Computed values

aqueous-phase scission of the silicon–oxygen bond in SiF₃-OSiH₃ (a molecular model for SiO₂) by the F⁻ ion, 2 further explicit waters, etchant at 1 mol/L, associative path
functional: DLPNO-CCSD(T)/CBS//B3LYP-D4 plus ωB97M-V/SMD solvation
remark: this method missed its lab check; no saddle was found, so a constrained structure stands in for it
first transition-state free energy referenced to the reactants at infinite separation (silicon–fluorine bond formation, 25 °C): 27.3 kJ/mol

the aqueous cleavage of the Si-Si bond of SiF3-Si(SiH3)2GeH3 (a cluster model of SiGe) by F⁻, 3 further explicit waters, etchant at 1 mol/L, associative path
functional: ωB97M-V/C-PCM//B3LYP-D4
remark: this method missed its lab check; no saddle was found, so a constrained structure stands in for it
first transition-state free energy referenced to the reactants at infinite separation (silicon–fluorine bond formation, 25 °C): 33.9 kJ/mol

the aqueous cleavage of the In-As bond of In(OH)2(H2O)-AsH2 (a cluster model of InAs) by HF, 4 further explicit waters, etchant at 1 mol/L, a path on which the metal first binds the new group
functional: r²SCAN-D4/SMD//B3LYP-D4
remark: this method missed its lab check; no saddle was found, so a constrained structure stands in for it; includes the metal's uptake of water; the metal may hold too few waters
first transition-state free energy referenced to the reactants at infinite separation (indium–fluorine bond formation, 25 °C): 8.0 kJ/mol

the aqueous cleavage of the In-N bond of [In(OH)3-NH2]⁻ (a cluster model of InN in an alkali) by HF, 3 further explicit waters, etchant at 1 mol/L, a path on which the metal first binds the new group
functional: ωB97M-V/SMD//B3LYP-D4
remark: this method missed its lab check; includes the metal's uptake of water; the metal may hold too few waters
first transition-state free energy referenced to the reactants at infinite separation (indium–fluorine bond formation, 25 °C): -67.2 kJ/mol
ΔG_PC relative to isolated reactants (T = 25 °C): -73.2 kJ/mol

wet-etch cleavage of the Si-C bond of SiF₃-CH₂F by OH⁻ in water (cluster stand-in for an as-deposited or plasma-exposed low-k film), 3 further explicit waters, etchant at 1 mol/L, associative path
functional: LC-ωPBE-D3(BJ)/SMD//B3LYP-D4
remark: this method missed its lab check; no saddle was found, so a constrained structure stands in for it
free energy of TS1 (Si–O formation with H transfer) relative to the isolated reactants at 25 °C: 37.5 kJ/mol

the aqueous cleavage of the B-O bond of BF2-OSi(OH)3 (a cluster model of borosilicate glass) by HF with HCl, 3 further explicit waters, etchant at 1 mol/L, its parts already together, associative path
functional: r²SCAN-D4/SMD//B3LYP-D4
remark: this method missed its lab check; no saddle was found, so a constrained structure stands in for it
free energy of TS1 (B–F formation with H transfer) relative to the isolated reactants at 25 °C: 12.1 kJ/mol
Gibbs free energy of TS3 (B-O bond cleavage) relative to the separated reactants at 25 °C: 34.9 kJ/mol

aqueous Ge–Si oxidation reaction between H₂O₂ and the Ge(SiH₃)₂(OH)–SiH₃ molecular cluster model of SiGe, 3 further explicit waters, etchant at 1 mol/L, multistep oxidation
functional: ωB97M-V/SMD//B3LYP-D4
remark: this method missed its lab check; in ωB97M-V/SMD it lies below a neighboring minimum, so is no barrier from that side
Gibbs free energy of the first transition state (Si-O bond formation and 2 H transfers) relative to the separated reactants at 25 °C: 79.6 kJ/mol
G_rel of the 2nd TS (H transfer, 25 °C, reference: reactants at infinite separation): 76.3 kJ/mol

HF attack on a Ge(OH)F₂-OSiH₃ cluster representing oxidized SiGe with Ge–O bond rupture in aqueous medium, 3 further explicit waters, etchant at 1 mol/L, associative path
functional: ωB97M-V/C-PCM//B3LYP-D4
remark: this method missed its lab check
Gibbs free energy of the first transition state (Ge-F bond formation and 2 H transfers) relative to the separated reactants at 25 °C: 26.7 kJ/mol
ΔG of the first intermediate (adduct) vs. separated reactants at 25 °C: -3.5 kJ/mol
ΔG(TS2, Ge–O formation + H transfer) vs. separated reactants at 25 °C: 4.5 kJ/mol
Gibbs free energy of the second intermediate (adduct) relative to the separated reactants at 25 °C: -27.6 kJ/mol
Gibbs energy ΔG of transition state 3 (involving 2 hydrogen transfers) at 25 °C referenced to the reactants at infinite separation: -5.5 kJ/mol
Gibbs free energy of the third intermediate (adduct) relative to the separated reactants at 25 °C: -13.0 kJ/mol

the aqueous oxidation of the Si-Si bond of Si(OH)3-Si(SiH3)2GeH3 (a cluster model of SiGe) by H2O2, 3 further explicit waters, etchant at 1 mol/L, multistep oxidation
functional: PBE0-D3(BJ)/SMD//B3LYP-D4
remark: this method missed its lab check; in ωB97M-V/SMD it lies below a neighboring minimum, so is no barrier from that side
free energy of TS1 (Si–O formation with H transfer) relative to the isolated reactants at 25 °C: 68.4 kJ/mol

the aqueous cleavage of the B-O bond of BF2-OSi(OH)3 (a cluster model of borosilicate glass) by OH⁻ with N(CH3)4⁺, 3 further explicit waters, etchant at 1 mol/L, its parts already together, associative path
functional: ωB97M-V/SMD//B3LYP-D4
remark: this method missed its lab check; no saddle was found, so a constrained structure stands in for it; in ωB97M-V/SMD it lies below a neighboring minimum, so is no barrier from that side
Gibbs free energy of the first transition state (B-O bond formation and 2 H transfers) relative to the separated reactants at 25 °C: -29.3 kJ/mol

Si–O scission in Si(OH)₃–OAl(OH)₃⁻ by H₃PO₄ in aqueous solution (cluster model for Al-bearing silicate), 3 further explicit waters, etchant at 1 mol/L, associative path
functional: ωB97M-V/C-PCM//B3LYP-D4
remark: this method missed its lab check; includes the metal's uptake of water; the metal may hold too few waters; forms with a further bridge, which can be much lower, were left out
first transition-state free energy referenced to the reactants at infinite separation (silicon–oxygen bond formation, 25 °C): 47.4 kJ/mol
ΔG of the first intermediate (adduct) vs. separated reactants at 25 °C: 21.8 kJ/mol

aqueous Cd–Te oxidation reaction between H₂O₂ and the Cd(OH)(H₂O)₂–TeH molecular cluster model of CdTe, 3 further explicit waters, etchant at 1 mol/L, multistep oxidation
functional: ωB97M-V/C-PCM//B3LYP-D4
remark: this method missed its lab check; a structure keeps a stray imaginary mode; probably too high, as this functional overestimates saddles with a long O-O bond; includes the metal's uptake of water; the metal may hold too few waters
Gibbs energy of the first transition state relative to the separated reactants (Te-O forms, O-O breaks and H transfer, 25 °C): 77.9 kJ/mol